Relaxed structures from a DFT study of these cases:
- a 2-atom Ag cluster on α-cristobalite SiO2(101) with 2.4 OSiMe3 and 2.4 OH per nm²
- a single Ag adatom on α-cristobalite SiO2(101) with 2.4 OSiMe3 and 2.4 OH per nm²
- a 3-atom Ag cluster on α-cristobalite SiO2(101) with 2.4 OSiMe3 and 2.4 OH per nm²
- a 4-atom Ag cluster on α-cristobalite SiO2(101) with 2.4 OSiMe3 and 2.4 OH per nm²
- a 5-atom Ag cluster on α-cristobalite SiO2(101) with 2.4 OSiMe3 and 2.4 OH per nm²
- a 6-atom Ag cluster on α-cristobalite SiO2(101) with 2.4 OSiMe3 and 2.4 OH per nm²

They can include metastable forms and reference structures, such as a clean host or a free molecule. Learned potentials proposed many of the starting structures, and made any amorphous part.

A slab (Ag6C12H48O64Si36), relaxed in r2SCAN+rVV10 with the first 40 atoms held:
166
Lattice="12.8567 0 0 -2.0524 12.6918 0 0 0 30.6" pbc="T T F"
H 7.08 2.814 2
H 3.353 5.987 2
H -0.375 9.16 2
H 8.755 12.333 2
H 1.73 0.184 2.474
H 10.859 3.357 2.474
H 7.132 6.53 2.474
H 3.405 9.703 2.474
O 5.86 1.102 3.332
O 2.133 4.275 3.332
O 11.262 7.448 3.332
O 7.535 10.621 3.332
Si 6.589 2.542 3.355
Si 2.862 5.715 3.355
Si -0.866 8.888 3.355
Si 8.264 12.061 3.355
Si 2.254 0.294 3.843
O 9.266 0.518 3.774
Si 11.383 3.467 3.843
O 5.539 3.691 3.774
Si 7.656 6.64 3.843
O 1.812 6.864 3.774
Si 3.929 9.813 3.843
O 10.942 10.037 3.774
O 0 2.816 3.898
O 9.129 5.989 3.898
O 5.402 9.162 3.898
O 1.675 12.335 3.898
Si 5.232 0.017 4.345
O 2.383 1.84 4.29
Si 1.505 3.19 4.345
O 11.512 5.013 4.29
Si 10.634 6.363 4.345
O 7.785 8.186 4.29
Si 6.907 9.536 4.345
O 4.058 11.358 4.29
O 7.806 2.577 4.414
O 4.078 5.75 4.414
O 0.351 8.923 4.414
O 9.48 12.096 4.414
Si 9.102 1.723 4.831
Si 5.376 4.891 4.85
Si 1.648 8.067 4.844
O 10.412 2.668 4.868
O 6.681 5.845 4.867
O 2.957 9.016 4.867
Si 10.778 11.234 4.854
O -0.775 12.192 4.868
O 5.274 0.636 5.837
O 1.551 3.812 5.843
O 10.679 7.001 5.83
O 6.922 10.151 5.849
O 8.86 1.125 6.303
O 5.187 4.294 6.338
O 1.431 7.484 6.33
O 10.592 10.634 6.344
O 9.624 5.062 7.213
Si 4.862 0.187 7.332
O 0.529 1.882 7.267
Si 1.156 3.373 7.346
Si 10.262 6.546 7.323
O 5.888 8.224 7.282
O 2.159 11.399 7.261
Si 6.519 9.711 7.354
O 11.106 0.591 7.577
Si 9.604 1.164 7.728
O 7.386 3.769 7.737
O 3.639 6.93 7.673
Si 5.871 4.321 7.804
Si 2.139 7.512 7.781
O -0.092 10.113 7.79
Si -1.61 10.655 7.825
O 3.748 1.2 7.913
O 9.155 7.557 7.918
O 0.034 4.363 7.954
O 5.415 10.712 7.987
Si 12.554 0.884 8.219
O 6.153 0.249 8.297
O 9.704 2.667 8.318
O 2.434 3.422 8.327
Si 8.889 4.064 8.257
O 11.552 6.582 8.29
Si 5.106 7.222 8.286
O 7.804 9.765 8.324
Si 1.41 10.416 8.314
O 5.919 5.83 8.396
O 2.212 9.014 8.388
O -1.567 12.179 8.397
O 8.772 0.226 8.725
O 5.017 3.373 8.786
O 1.288 6.573 8.769
O 10.37 9.735 8.813
Si 3.656 2.504 8.87
Si -0.073 5.705 8.86
Si 9.014 8.851 8.888
Si 5.344 12.076 8.864
O 12.433 1.463 9.743
O 8.95 4.664 9.76
O 5.042 7.818 9.794
O 1.451 11.047 9.812
H 12.096 2.349 9.915
H 4.624 8.674 9.934
H 8.415 5.433 9.979
H 1.102 11.935 9.96
O 3.403 2.006 10.374
O -0.294 5.298 10.396
O 8.727 8.361 10.38
O 5.168 11.772 10.43
H 7.743 2.231 10.561
H -0.092 8.395 10.598
H 11.054 8.012 10.832
H 6.073 1.828 10.968
H 9.984 0.518 11.133
H 3.769 5.01 11.091
H 6.733 6.112 11.151
H 6.368 9.867 11.23
C 7.102 1.795 11.331
C -0.819 7.96 11.293
Ag -1.872 12.361 11.313
H 0.907 3.523 11.45
H 5.209 4.125 11.598
Si 7.634 0.053 11.732
H 2.116 6.821 11.734
C 4.161 4.318 11.841
Si -0.286 6.249 11.778
Si 3.22 2.709 11.883
Si 8.021 8.11 11.863
C 9.485 0.048 11.984
H 8.222 5.603 11.998
C 7.426 6.347 11.965
C 6.566 9.246 12.102
H 7.853 11.74 12.107
H 0.937 1.91 12.198
H 7.173 2.442 12.21
C 1.402 2.904 12.199
H -0.835 8.599 12.184
H 5.659 8.675 12.317
Ag 0.073 10.879 12.358
H 10.423 5.299 12.533
C 1.426 6.416 12.48
H 4.131 4.828 12.806
H 9.745 0.624 12.877
H 1.843 5.489 12.867
H 6.853 6.236 12.891
H 6.755 9.908 12.948
H 3.531 0.55 13.048
C 11.425 5.383 12.958
H 3.601 11.977 12.971
H 11.788 4.37 13.146
H 9.718 9.451 13.056
H 5 1.537 13.168
C 3.911 1.57 13.173
H 1.221 3.339 13.184
H 10.071 7.731 13.238
C 9.266 8.462 13.194
C 4.669 12.059 13.197
H 1.381 7.14 13.303
H 5.03 11.064 13.462
Ag 2.179 9.821 13.617
H 11.353 5.896 13.919
Ag 10.881 11.802 13.889
H 6.822 0.006 14.078
H 3.591 1.907 14.163
H 8.764 8.464 14.166
Ag 0.121 10.539 15.099
Ag 10.899 11.39 16.506

A slab (Ag6C12H48O64Si36), relaxed in r2SCAN+rVV10 with the first 40 atoms held:
166
Lattice="12.8567 0 0 -2.0524 12.6918 0 0 0 30.6" pbc="T T F"
H 7.08 2.814 2
H 3.353 5.987 2
H -0.375 9.16 2
H 8.755 12.333 2
H 1.73 0.184 2.474
H 10.859 3.357 2.474
H 7.132 6.53 2.474
H 3.405 9.703 2.474
O 5.86 1.102 3.332
O 2.133 4.275 3.332
O 11.262 7.448 3.332
O 7.535 10.621 3.332
Si 6.589 2.542 3.355
Si 2.862 5.715 3.355
Si -0.866 8.888 3.355
Si 8.264 12.061 3.355
Si 2.254 0.294 3.843
O 9.266 0.518 3.774
Si 11.383 3.467 3.843
O 5.539 3.691 3.774
Si 7.656 6.64 3.843
O 1.812 6.864 3.774
Si 3.929 9.813 3.843
O 10.942 10.037 3.774
O 0 2.816 3.898
O 9.129 5.989 3.898
O 5.402 9.162 3.898
O 1.675 12.335 3.898
Si 5.232 0.017 4.345
O 2.383 1.84 4.29
Si 1.505 3.19 4.345
O 11.512 5.013 4.29
Si 10.634 6.363 4.345
O 7.785 8.186 4.29
Si 6.907 9.536 4.345
O 4.058 11.358 4.29
O 7.806 2.577 4.414
O 4.078 5.75 4.414
O 0.351 8.923 4.414
O 9.48 12.096 4.414
Si 9.102 1.723 4.832
Si 5.376 4.891 4.849
Si 1.649 8.068 4.842
O 10.412 2.668 4.868
O 6.681 5.845 4.867
O 2.956 9.017 4.867
Si 10.779 11.234 4.854
O -0.775 12.193 4.868
O 5.271 0.63 5.84
O 1.544 3.815 5.843
O 10.676 7.002 5.83
O 6.93 10.153 5.846
O 8.862 1.122 6.304
O 5.185 4.292 6.335
O 1.433 7.482 6.327
O 10.596 10.637 6.346
O 9.637 5.058 7.219
Si 4.869 0.179 7.338
O 0.539 1.876 7.263
Si 1.162 3.369 7.348
Si 10.271 6.543 7.325
O 5.905 8.215 7.272
Si 6.528 9.705 7.348
O 2.167 11.39 7.271
O 11.111 0.59 7.576
Si 9.607 1.158 7.729
O 7.393 3.766 7.717
O 3.652 6.93 7.657
Si 5.879 4.316 7.796
Si 2.151 7.506 7.773
O -0.088 10.114 7.792
Si -1.605 10.655 7.827
O 3.756 1.188 7.929
O 9.165 7.55 7.93
O 0.04 4.345 7.981
O 5.42 10.703 7.975
Si 12.559 0.883 8.215
O 6.164 0.242 8.296
O 9.704 2.661 8.322
O 2.449 3.416 8.319
Si 8.891 4.058 8.254
O 11.57 6.581 8.277
Si 5.118 7.217 8.276
O 7.812 9.761 8.32
Si 1.415 10.408 8.321
O 5.927 5.823 8.392
O 2.216 9.004 8.386
O -1.563 12.179 8.402
O 8.78 0.214 8.727
O 5.032 3.364 8.779
O 1.309 6.556 8.757
O 10.374 9.735 8.815
Si 3.667 2.501 8.872
Si -0.061 5.704 8.863
Si 9.019 8.85 8.891
Si 5.352 12.061 8.858
O 12.441 1.476 9.736
O 8.935 4.652 9.759
O 5.052 7.816 9.782
O 1.459 11.023 9.823
H 12.095 2.361 9.898
H 4.656 8.682 9.918
H 8.42 5.437 9.97
H 1.06 11.885 9.996
O 3.414 2.027 10.384
O -0.287 5.341 10.41
O 8.724 8.368 10.384
O 5.177 11.733 10.42
H -0.077 8.461 10.496
H 7.808 2.181 10.621
H 11.089 8.065 10.824
H 6.111 1.807 10.94
H 3.882 5.03 11.052
H 9.987 0.32 11.203
C -0.762 8.037 11.237
H 6.841 6.063 11.295
H 6.386 9.874 11.333
Ag -1.795 12.465 11.333
C 7.121 1.747 11.352
H 0.963 3.609 11.448
H 2.21 6.874 11.533
H 5.293 4.109 11.577
Si 5.55 12.682 11.749
C 4.251 4.338 11.814
Si -0.196 6.346 11.752
Si 3.265 2.757 11.884
Si 8.073 8.124 11.892
H 8.41 5.629 12.028
C 7.58 6.335 12.056
H -0.744 8.703 12.109
C 6.546 9.161 12.141
C 7.388 12.642 12.076
H 7.162 2.379 12.243
C 1.456 3.008 12.213
H 5.658 8.529 12.207
H 0.966 2.027 12.257
C 1.557 6.536 12.342
H 7.773 11.65 12.315
Ag 0.061 10.966 12.492
H 10.557 5.464 12.701
H 4.235 4.865 12.771
H 1.983 5.634 12.775
H 9.685 0.608 12.916
H 3.499 11.941 12.875
C 11.59 5.547 13.043
H 7.083 6.205 13.022
H 9.741 9.592 12.975
H 3.483 0.629 13.124
H 5.016 1.519 13.145
H 1.563 7.319 13.112
H 6.633 9.722 13.073
C 3.934 1.626 13.19
H 1.301 3.486 13.183
H 10.174 7.901 13.221
C 9.334 8.592 13.172
C 4.558 11.97 13.15
H 11.949 4.538 13.256
H 4.875 10.948 13.365
Ag 2.082 9.89 13.863
Ag 10.798 11.916 13.903
H 11.597 6.111 13.978
H 4.646 12.553 14.069
H 3.678 2.025 14.176
H 8.865 8.618 14.159
Ag -0.07 10.579 15.22
Ag 10.644 11.465 16.507

A slab (Ag6C12H48O64Si36), relaxed in r2SCAN+rVV10 with the first 40 atoms held:
166
Lattice="12.8567 0 0 -2.0524 12.6918 0 0 0 30.6" pbc="T T F"
H 7.08 2.814 2
H 3.353 5.987 2
H -0.375 9.16 2
H 8.755 12.333 2
H 1.73 0.184 2.474
H 10.859 3.357 2.474
H 7.132 6.53 2.474
H 3.405 9.703 2.474
O 5.86 1.102 3.332
O 2.133 4.275 3.332
O 11.262 7.448 3.332
O 7.535 10.621 3.332
Si 6.589 2.542 3.355
Si 2.862 5.715 3.355
Si -0.866 8.888 3.355
Si 8.264 12.061 3.355
Si 2.254 0.294 3.843
O 9.266 0.518 3.774
Si 11.383 3.467 3.843
O 5.539 3.691 3.774
Si 7.656 6.64 3.843
O 1.812 6.864 3.774
Si 3.929 9.813 3.843
O 10.942 10.037 3.774
O 0 2.816 3.898
O 9.129 5.989 3.898
O 5.402 9.162 3.898
O 1.675 12.335 3.898
Si 5.232 0.017 4.345
O 2.383 1.84 4.29
Si 1.505 3.19 4.345
O 11.512 5.013 4.29
Si 10.634 6.363 4.345
O 7.785 8.186 4.29
Si 6.907 9.536 4.345
O 4.058 11.358 4.29
O 7.806 2.577 4.414
O 4.078 5.75 4.414
O 0.351 8.923 4.414
O 9.48 12.096 4.414
Si 9.103 1.721 4.837
Si 5.376 4.891 4.848
Si 1.649 8.069 4.839
O 10.41 2.671 4.867
O 6.682 5.845 4.867
O 2.958 9.016 4.866
Si 10.778 11.236 4.853
O -0.774 12.191 4.866
O 5.292 0.635 5.836
O 1.514 3.805 5.849
O 10.676 7 5.828
O 6.936 10.15 5.847
O 8.88 1.118 6.312
O 5.178 4.297 6.336
O 1.428 7.487 6.325
O 10.59 10.64 6.343
O 9.614 5.071 7.231
O 2.14 11.404 7.235
Si 4.85 0.188 7.32
O 0.484 1.895 7.305
Si 10.253 6.554 7.319
O 5.891 8.225 7.273
Si 6.517 9.713 7.346
Si 1.122 3.378 7.36
O 11.097 0.57 7.649
O 7.376 3.767 7.723
O 3.64 6.936 7.655
Si 9.601 1.159 7.752
Si 5.863 4.321 7.8
Si 2.144 7.526 7.769
O -0.095 10.104 7.776
Si -1.605 10.674 7.821
O 3.737 1.216 7.87
O 9.144 7.574 7.896
O 5.409 10.725 7.95
O 0.024 4.383 7.999
O 6.118 0.236 8.318
Si 12.55 0.882 8.292
O 9.691 2.672 8.324
O 2.422 3.435 8.314
Si 8.873 4.062 8.26
O 11.543 6.61 8.283
Si 5.105 7.223 8.273
O 7.787 9.768 8.339
Si 1.403 10.425 8.299
O 5.913 5.83 8.395
O 2.219 9.029 8.372
O -1.542 12.187 8.397
O 8.73 0.247 8.75
Si 3.64 2.508 8.84
O 5.005 3.375 8.783
O 1.29 6.595 8.761
O 10.366 9.753 8.804
Si -0.081 5.746 8.869
Si 9.018 8.865 8.869
Si 5.322 12.066 8.858
O 12.44 1.475 9.798
O 8.897 4.654 9.769
O 5.025 7.833 9.777
O 1.439 11.063 9.791
H 12.07 2.355 9.917
H 4.618 8.699 9.886
H 1.085 11.949 9.92
H 8.41 5.463 9.951
O 3.38 1.978 10.333
O -0.312 5.435 10.431
O 8.76 8.356 10.363
H 0.054 8.534 10.439
O 5.142 11.684 10.41
H 7.634 2.142 10.756
H 11.219 8.245 10.841
H 5.939 1.7 10.983
H 3.909 4.909 11.142
C -0.62 8.178 11.222
H 9.857 0.307 11.37
C 6.93 1.654 11.437
H 0.932 3.646 11.38
H 2.321 6.809 11.448
H 6.44 9.893 11.362
H 6.961 6.02 11.53
Si -0.125 6.461 11.74
Si 3.164 2.644 11.85
H 5.256 3.943 11.756
Si 5.406 12.595 11.788
C 4.203 4.188 11.911
Si 8.166 8.156 11.891
H 0.802 2.011 12.036
H 8.633 5.679 12.041
H 5.725 8.434 12.038
C 1.353 2.95 12.106
H -0.526 8.875 12.059
C 6.581 9.112 12.11
C 7.787 6.356 12.166
C 7.22 12.624 12.215
C 1.653 6.55 12.273
H 6.909 2.249 12.357
H 7.622 11.651 12.498
H 2.006 5.622 12.723
H 3.298 0.386 12.838
H 10.641 5.69 12.844
H 3.349 11.674 12.8
H 4.119 4.69 12.88
H 9.705 9.808 12.905
H 1.749 7.341 13.027
H 9.438 0.615 13.053
C 3.698 1.371 13.095
H 1.197 3.364 13.109
C 11.699 5.738 13.108
C 9.409 8.78 13.125
H 6.584 9.589 13.095
C 4.386 11.787 13.122
H 4.78 1.29 13.188
H 7.437 6.238 13.203
H 10.311 8.172 13.16
H 12.034 4.719 13.318
H 4.773 10.791 13.351
H 11.794 6.317 14.029
H 4.39 12.368 14.048
H 3.3 1.635 14.082
H 8.959 8.768 14.123
Ag 4.749 8.122 14.348
Ag 5.786 5.754 14.967
Ag 6.678 3.265 15.2
Ag 3.122 6.242 15.259
Ag 4.104 3.706 15.662
Ag 1.512 4.215 15.838

A slab (Ag6C12H48O64Si36), relaxed in r2SCAN+rVV10 with the first 40 atoms held:
166
Lattice="12.8567 0 0 -2.0524 12.6918 0 0 0 30.6" pbc="T T F"
H 7.08 2.814 2
H 3.353 5.987 2
H -0.375 9.16 2
H 8.755 12.333 2
H 1.73 0.184 2.474
H 10.859 3.357 2.474
H 7.132 6.53 2.474
H 3.405 9.703 2.474
O 5.86 1.102 3.332
O 2.133 4.275 3.332
O 11.262 7.448 3.332
O 7.535 10.621 3.332
Si 6.589 2.542 3.355
Si 2.862 5.715 3.355
Si -0.866 8.888 3.355
Si 8.264 12.061 3.355
Si 2.254 0.294 3.843
O 9.266 0.518 3.774
Si 11.383 3.467 3.843
O 5.539 3.691 3.774
Si 7.656 6.64 3.843
O 1.812 6.864 3.774
Si 3.929 9.813 3.843
O 10.942 10.037 3.774
O 0 2.816 3.898
O 9.129 5.989 3.898
O 5.402 9.162 3.898
O 1.675 12.335 3.898
Si 5.232 0.017 4.345
O 2.383 1.84 4.29
Si 1.505 3.19 4.345
O 11.512 5.013 4.29
Si 10.634 6.363 4.345
O 7.785 8.186 4.29
Si 6.907 9.536 4.345
O 4.058 11.358 4.29
O 7.806 2.577 4.414
O 4.078 5.75 4.414
O 0.351 8.923 4.414
O 9.48 12.096 4.414
Si 9.103 1.721 4.835
Si 5.377 4.891 4.849
Si 1.648 8.068 4.841
O 10.41 2.671 4.867
O 6.681 5.846 4.867
O 2.957 9.015 4.867
Si 10.778 11.235 4.854
O -0.774 12.191 4.866
O 5.285 0.638 5.834
O 1.526 3.806 5.847
O 10.677 7.002 5.828
O 6.927 10.155 5.847
O 8.876 1.112 6.306
O 5.192 4.295 6.338
O 1.424 7.488 6.327
O 10.59 10.64 6.343
O 9.592 5.087 7.222
Si 4.84 0.206 7.322
O 0.475 1.905 7.3
Si 10.24 6.566 7.319
O 5.859 8.249 7.275
Si 6.501 9.731 7.347
O 2.126 11.424 7.253
Si 1.115 3.387 7.354
O 11.097 0.558 7.637
Si 9.607 1.162 7.74
O 3.623 6.931 7.67
O 7.374 3.77 7.769
Si 5.863 4.333 7.81
Si 2.13 7.532 7.776
O -0.101 10.103 7.785
Si -1.61 10.678 7.824
O 3.732 1.244 7.865
O 9.134 7.594 7.887
O 0.016 4.407 7.96
O 5.403 10.753 7.956
O 6.111 0.264 8.314
Si 12.546 0.885 8.284
O 9.717 2.68 8.289
O 2.402 3.448 8.326
Si 8.887 4.065 8.263
O 11.52 6.616 8.297
Si 5.09 7.235 8.275
O 7.771 9.78 8.34
Si 1.395 10.431 8.307
O 5.913 5.849 8.385
O 2.221 9.039 8.367
O -1.538 12.194 8.392
O 8.728 0.273 8.749
Si 3.628 2.527 8.845
O 4.986 3.405 8.793
O 1.265 6.619 8.776
O 10.353 9.766 8.809
Si -0.095 5.749 8.862
Si 9.004 8.877 8.868
Si 5.316 12.098 8.858
O 12.425 1.48 9.788
O 8.969 4.638 9.776
O 5.019 7.838 9.782
O 1.427 11.054 9.806
H 12.054 2.36 9.904
H 4.594 8.694 9.901
H 1.073 11.939 9.941
H 8.421 5.392 10.016
O 3.371 1.988 10.336
O -0.319 5.375 10.409
O 8.745 8.375 10.366
O 5.129 11.744 10.416
H -0.038 8.472 10.616
H 7.618 2.209 10.712
H 11.104 8.14 10.875
H 5.931 1.76 10.978
H 6.762 6.081 11.006
H 3.768 4.946 11.153
H 6.406 9.926 11.221
H 9.858 0.466 11.308
C -0.765 8.063 11.326
C 6.931 1.725 11.413
H 0.867 3.56 11.418
H 5.169 4.031 11.721
H 2.163 6.78 11.731
Si -0.28 6.327 11.782
Si 7.997 8.085 11.811
Si 5.43 12.674 11.772
Si 3.14 2.644 11.855
C 4.111 4.231 11.907
C 7.396 6.325 11.865
H 0.806 1.906 12.035
H 8.178 5.573 11.983
C 6.537 9.218 12.04
C 9.308 0.034 12.147
C 1.318 2.866 12.128
H 5.615 8.633 12.116
H -0.746 8.709 12.207
H 6.923 2.333 12.326
H 7.689 11.75 12.365
C 1.444 6.43 12.476
H 10.425 5.404 12.587
H 6.739 6.227 12.742
H 3.38 0.399 12.856
H 4.035 4.721 12.884
H 1.802 5.483 12.881
H 3.419 11.732 12.857
H 9.483 0.676 13.017
C 11.44 5.473 12.983
H 6.663 9.792 12.961
C 3.741 1.402 13.101
H 1.145 3.248 13.141
H 4.827 1.366 13.18
H 11.797 4.453 13.151
H 10.054 7.754 13.19
C 9.193 8.42 13.194
H 9.559 9.449 13.15
C 4.458 11.885 13.153
H 1.44 7.164 13.292
H 4.877 10.909 13.412
H 11.4 5.977 13.952
H 3.343 1.657 14.09
H 8.673 8.292 14.149
H 4.464 12.501 14.056
Ag 4.705 8.263 14.49
Ag 6.987 3.528 15.03
Ag 5.914 5.956 15.016
Ag 3.211 6.205 15.251
Ag 4.401 3.743 15.573
Ag 1.792 4.056 15.887

A slab (Ag6C12H48O64Si36), relaxed in r2SCAN+rVV10 with the first 40 atoms held:
166
Lattice="12.8567 0 0 -2.0524 12.6918 0 0 0 30.6" pbc="T T F"
H 7.08 2.814 2
H 3.353 5.987 2
H -0.375 9.16 2
H 8.755 12.333 2
H 1.73 0.184 2.474
H 10.859 3.357 2.474
H 7.132 6.53 2.474
H 3.405 9.703 2.474
O 5.86 1.102 3.332
O 2.133 4.275 3.332
O 11.262 7.448 3.332
O 7.535 10.621 3.332
Si 6.589 2.542 3.355
Si 2.862 5.715 3.355
Si -0.866 8.888 3.355
Si 8.264 12.061 3.355
Si 2.254 0.294 3.843
O 9.266 0.518 3.774
Si 11.383 3.467 3.843
O 5.539 3.691 3.774
Si 7.656 6.64 3.843
O 1.812 6.864 3.774
Si 3.929 9.813 3.843
O 10.942 10.037 3.774
O 0 2.816 3.898
O 9.129 5.989 3.898
O 5.402 9.162 3.898
O 1.675 12.335 3.898
Si 5.232 0.017 4.345
O 2.383 1.84 4.29
Si 1.505 3.19 4.345
O 11.512 5.013 4.29
Si 10.634 6.363 4.345
O 7.785 8.186 4.29
Si 6.907 9.536 4.345
O 4.058 11.358 4.29
O 7.806 2.577 4.414
O 4.078 5.75 4.414
O 0.351 8.923 4.414
O 9.48 12.096 4.414
Si 9.105 1.715 4.846
Si 5.374 4.892 4.848
Si 1.647 8.07 4.835
Si 10.775 11.234 4.847
O 10.404 2.677 4.867
O 6.683 5.841 4.866
O 2.958 9.014 4.865
O -0.773 12.183 4.867
O 5.289 0.621 5.846
O 1.526 3.845 5.831
O 10.65 7.006 5.831
O 6.992 10.154 5.838
O 8.93 1.081 6.319
O 5.161 4.307 6.336
O 1.4 7.503 6.319
O 10.552 10.617 6.327
O 0.429 1.921 7.142
O 5.912 8.221 7.217
O 2.075 11.41 7.216
Si 4.819 0.178 7.328
Si 1.084 3.394 7.325
O 9.561 5.128 7.27
Si 10.247 6.595 7.336
Si 6.526 9.712 7.316
O 3.628 6.978 7.595
O 11.093 0.568 7.818
Si 9.585 1.139 7.796
O 7.329 3.799 7.753
Si 5.811 4.347 7.813
Si 2.128 7.543 7.753
O -0.142 10.055 7.752
Si -1.622 10.694 7.786
O 5.394 10.738 7.832
O 3.722 1.22 7.882
O 0.006 4.42 7.96
O 9.172 7.635 7.951
Si 12.613 0.942 8.245
Si 8.837 4.066 8.244
Si 5.084 7.265 8.23
O 9.638 2.676 8.293
O 2.369 3.408 8.302
O 11.541 6.633 8.286
Si 1.348 10.422 8.277
O -1.484 12.224 8.289
O 6.066 0.183 8.357
O 5.86 5.858 8.403
O 2.19 9.044 8.37
O 7.745 9.776 8.373
O 1.298 6.595 8.743
O 8.669 0.241 8.775
Si 3.595 2.512 8.85
O 4.949 3.403 8.789
O 10.322 9.861 8.85
Si 5.291 12.004 8.838
Si -0.081 5.758 8.864
Si 8.992 8.914 8.929
O -0.065 1.777 9.609
O 4.978 7.928 9.702
O 8.908 4.584 9.794
H 4.659 8.832 9.794
O 1.33 11.085 9.759
H 0.948 11.964 9.864
H 8.547 5.439 10.046
H -0.044 8.622 10.32
O 5.117 11.427 10.328
H 12.392 1.451 10.436
O 3.357 1.997 10.35
O -0.307 5.52 10.44
O 8.756 8.439 10.44
H 5.778 1.416 10.992
H 11.213 8.265 10.974
Ag 10.456 11.247 11.045
H 7.536 1.603 11.148
H 2.42 6.978 11.12
C -0.578 8.266 11.205
H 1.028 3.79 11.272
H 4.176 4.827 11.345
Ag 9.922 3.053 11.384
Ag 10.686 0.486 11.559
C 6.638 1.186 11.623
Si 0.033 6.573 11.701
H 6.182 9.41 11.712
H 7.639 5.657 11.794
Si 3.157 2.628 11.884
H 5.398 3.686 11.906
H 5.81 7.7 11.892
H 2.499 11.213 11.939
Si 4.839 12.05 11.854
H 9.405 5.827 11.992
C 1.863 6.705 12.018
Si 8.252 8.073 11.988
H -0.398 8.994 12.003
C 1.401 3.175 12.09
C 4.375 4.032 12.069
H 0.762 2.287 12.152
C 6.464 8.499 12.24
C 8.432 6.236 12.276
H 2.286 5.785 12.417
H 7.21 11.467 12.367
H 3.667 10.025 12.522
C 3.404 11.088 12.535
H 6.524 1.702 12.578
H 2.026 7.493 12.76
H 2.8 0.406 12.865
C 6.335 11.79 12.948
H 1.273 3.717 13.032
C 3.437 1.263 13.113
H 4.322 4.474 13.067
H 11.794 4.847 13.088
H 10.356 8.807 13.138
H 4.465 0.916 13.177
C -0.832 5.912 13.216
H 9.109 10.044 13.245
H 8.32 6.053 13.349
H 6.283 8.655 13.307
C 9.284 8.966 13.252
Ag 10.671 12.633 13.284
H 11.087 6.427 13.429
H 8.653 0.025 13.463
Ag 11.187 2.244 13.561
H 3.184 11.359 13.57
H 6.169 11.021 13.705
H 3.127 1.606 14.105
H -0.196 6.007 14.1
H 8.996 8.591 14.24
Ag -0.181 1.305 15.55
